crystal; space group; case; theory; remark; lattice thermal conductivity (LTC) at T = 200 K [W/mK]; lattice thermal conductivity (LTC) at T = 400 K [W/mK]; lattice thermal conductivity (LTC) at T = 600 K [W/mK]
wurtzite ZnO; P63mc; Au on Zn's site, charge +1, Au relaxed off the site, no free-carrier scattering, 1e20 defects/cm³, averaged over directions; r²SCAN + T-matrix and Boltzmann transport; "this method missed its lab check on dopants that give free carriers; the defect's scattering is probably a little low; sensitive to a small gap between the defect's levels"; 36.5; 20.4; 13.9
α-Ga2O3; R-3c; As on O's site, charge +5, As relaxed off the site, like an interstitial beside a vacancy, no free-carrier scattering, 1e20 defects/cm³, averaged over directions; r²SCAN + T-matrix and Boltzmann transport; "this method missed its lab check on dopants that give free carriers; the defect's scattering is probably a little low; rough, as a distortion around the defect is nearly unstable"; 11.7; 7.35; 5.52